Formula; Method; Remark; ΔrE for separately adsorbed species [eV]
reaction MoCp2Cl2* + AlH2* → MoCp2Cl* + AlH2Cl* on Mo(110); rev-vdW-DF2; this method puts whole depositions too far uphill; -3.07